Simulation summary

- beta-RbCrCl3: PET-OMat-S (machine-learned potential) (remark: not the ground state) heat of formation -1.54 eV atom⁻¹
- Nb3Co8Pt [P3m1, No. 156], Nb-site Mo (Mo_Nb) (next to 12 Co, 1 Nb and 3 Pt), sublattice concentration 1/9: SOGGA11 (remark: not the ground state; doubtful: it includes the strain energy of another functional's geometry) substitution energy E_sub 1.00 eV
- InZnBr3 [P1, No. 1], neutral Zn-on-In antisite (Zn_In) (site 2 of 2), 30-site supercell: MS-B86bl cell spin magnetic moment 1 μB, max. atomic spin moment ms 0.362 μB
- CdMg2HgS3Se [Amm2]: WC (remark: doubtful: it includes the strain energy of another functional's geometry) alloy formation enthalpy from the Amm2 parent compounds CdHg3S3Se and CdMg3S3Se 8.449 meV per atom